Within hybrid DFT (HSE06), SeTe₂Zn₃ (space group #156) is found to have a calculated band gap of 1.7 eV.
Mg₅Se₆Zn (space group #65) was studied in DFT-PBE, where its bulk modulus equals 62 GPa.
Within DFT-PBE, In₃P₂Sb (space group #119) is found to have a bulk modulus of 50 GPa.
Within SevenNet-l3i5 (machine-learned potential), AlPd (space group #62) is found to have a volume of 15 Å³/atom.
Within DFT-PBEsol, As₄Fe₄KSr (space group #12) is found to have a volume of 18 Å³/atom.
Within MACE-MPA-0+D3(BJ) (machine-learned potential), SrTiO₃ (strontium titanium oxide) (space group #160) is found to have a bulk modulus of 142 GPa. Experiment gives SrTiO3 (cubic perovskite, Pm-3m) a bulk modulus of 174 GPa (adiabatic).
IPZr (space group #156) was studied in PBE+D3(BJ) (remark: without LO-TO splitting), where its highest zone-center phonon equals 320 cm-1.
Within GLLB-SC, B-niobia (space group #15) (uniaxially strained by +2% along [010]) is found to have an electron effective mass of 1.52 m_e. Experiment gives unstrained Nb2O5 (phase not stated) an electron mass of 3 m_e (density-of-states).
Within PET-OMat-S+D3(BJ) (machine-learned potential), AlIn3PSb3 (space group R3m) is found to have a lowest optical phonon at the zone centre (negative if imaginary) of 38.47 cm⁻¹.
MgGeN2 (space group R3m) was studied in DFT-PBEsol, where its elastic constant C33 equals 304.6 GPa and its elastic constant C44 equals 52.59 GPa.
Within GW (G0W0 from PBE), PbF2 (space group Fm-3m) is found to have a calculated smallest direct gap of 6.676 eV. Experimentally, PbF2 (Fm-3m) has a band gap of 5.0 eV (cubic).
CsCl-type CoTi was studied in DFT (LDA), where its density of states within about 0.2 eV of the Fermi level equals 1.278 states/eV per atom, its mean Fermi velocity equals 3.432 10⁵ m/s and its largest spin moment on one atom equals 0.000 μB.